Calculated properties

At the r2SCAN level, the (001) facet of cristobalite-type GeO2 (P4_12_12) (7.2 Å thick) shows a valence band maximum below the vacuum level of 8.32 eV.